Computed values

Compound; System; Theory; Remark; Result
NH₂/NH-terminated β-Si₃N₄(0001) (6.0 NH₂/nm², 6.0 NH/nm²); "etch step (*N)2(*NH)SiF + H2O(g) → (*N)2SiF(OH)···*NH2 (H2O adding across the Si-N back bond (to *NH); biaxially strained by +2%), in-plane cell area of 1.56 nm²"; rev-vdW-DF2//r2SCAN+rVV10; r2SCAN+rVV10 missed its lab check on barriers; "energy barrier from the adsorbed reactants to the transition state 1.51 eV; transition state energy E_TS referenced to the free reactants 1.11 eV; energy barrier for the reverse reaction 0.58 eV"
H at an interstitial site in amorphous In-Ga-Zn oxide (In:Ga:Zn = 2:3:1 at. ratio); structure 1, 174 atoms per cell; HISS + transition-state theory with r2SCAN prefactors; "a learned potential made the glass; the activation energy is too high, to judge by measurements"; "activation energy for defect diffusion (charge +1, 100–400 °C) 1.34 eV; Arrhenius pre-exponential of the diffusivity as log10(D_0 in cm²/s), q = +1, T = 100–400 °C -0.7"
amorphous InGaZnO₄ with a surface OH concentration of 6.9 per nm²; "reaction O-Si(SiCl3)Cl2* + H2O → O-Si(SiCl3)Cl(OH)* + HCl (co-reactant's ligand exchange; following O-H* + Si2Cl6 → O-Si(SiCl3)Cl2* + HCl; the grafted Si is bonded to one O of the surface; SiCl3 = trichlorosilyl), surface supercell of 1.16 nm²"; transition-state theory on r2SCAN+rVV10; "this method missed its lab check on barriers; one patch of a glass that a learned potential made"; "log10 of the rate coefficient in s⁻¹ for the barrier crossing out of an intermediate at 300 °C 4.9; log10 of the rate coefficient in s⁻¹ for the barrier crossing out of an intermediate at 400 °C 6.1"
Al₀.₂₅Ga₀.₇₅N/GaN(0001) with the Al₀.₂₅Ga₀.₇₅N coherently strained to the substrate; "N atom (bonded to 4 Ga at 1.94 to 1.96 Å; 5.0 Å from the defect's centre; 1.0 Å into the GaN from the interface at the N face (000-1) of GaN) at interstitial H (charge -1; 0.3 Å into the Al0.25Ga0.75N from the interface at the N face (000-1) of GaN) in a stack"; hybrid DFT (HSE06); "one small model of the interface; the alloy is an ordered stand-in"; N IAO charge (ground state) -0.86 e
amorphous In2O3; "O atom (bonded to 4 In; 3.39 Å from the defect) at interstitial H (charge -1; as a hydroxyl; nearest metals In at 2.3 Å, In at 2.6 Å, In at 2.7 Å, In at 2.8 Å and In at 3.0 Å)"; DFT (r2SCAN); "such values missed their lab check; a learned potential made the glass; it may ionize in a larger cell; metals trap two of the electrons, and in HSE06 such forms are almost never as stable as charge +1; includes a lasting rearrangement of the glass; the sign means little, as η is near 1"; "C_Q (e²qQ/h) of ¹⁷O -2.10 MHz; electric field gradient asymmetry parameter 0.96"
the gas-phase dissociative electron attachment e⁻ + SnMeF3 → SnF3⁻ + CH3; -; PBE0-D3(BJ)//ωB97X-D3(BJ); not checked against measurements; minimum energy thermochemically required for the reaction at 0 K -1.06 eV
CH₂CCH₂ adsorbate on Ir(211); -; optB88-vdW//rev-vdW-DF2; the same calculation in rev-vdW-DF2 missed its lab check on binding energies; "harmonic-oscillator adsorption free energy at 10 Pa, 200 °C -1.51 eV; harmonic-oscillator adsorption free energy at 10 Pa, 300 °C -1.23 eV; harmonic-oscillator adsorption free energy at 10 Pa, 400 °C -0.96 eV"
HF adsorbed on the Rh(111) surface precovered with 11.9 × 10^14 O atoms/cm²; A = 1.01 nm²; rev-vdW-DF2; this method missed its lab check on clean surfaces; "adsorption energy E_ads (negative = bound) -0.18 eV; shift in adsorption energy vs. the clean surface (positive if weaker) 0.01 eV"
AlEt3 adsorbed on bare Pt(111); non-dissociative adsorption, θ = 0.94 nm⁻²; rev-vdW-DF2; at best metastable, as a reacted form is lower in r2SCAN+rVV10; minimum Al-Pt distance between adsorbate Al and surface Pt 2.61 Å
amorphous indium gallium zinc oxide with an atomic ratio of In:Ga:Zn = 4:2:3; O atom (bonded to 3 In and 1 Ga at 1.90 to 2.29 Å), undefected host, quenched structure no. 6; r2SCAN with semicore states; "such values missed their lab check; a learned potential made the glass"; C_Q (e²qQ/h) of ¹⁷O 3.73 MHz
aqueous cleavage of the Ge-F bond of [GeF5-F]²⁻ by water (helped by HF); 3 more waters included explicitly, 1 mol dm⁻³ etchant, proceeds dissociatively; LC-ωPBE-D3(BJ)/SMD//B3LYP-D4; "this method missed its lab check; the change with temperature is unreliable; continuum solvation is poor at so high a charge"; per-bond log10 TST rate (rate in s⁻¹) for 1 M etchant at T = 80 °C -1.5
clean (110)-oriented GaSb surface; "surface Sb atom (bonded to 3 Ga; level with the surface's top heavy atom; one of 6 alike)"; HSE06 ΔSCF on r2SCAN+rVV10 geometries; "its calibration, in a metal, may not carry over; less sure, as electrons probably drifted into a level that the hole pulls down"; vacuum-referenced Sb 3d5/2 core-level binding energy calibrated against one experimental peak 532.16 eV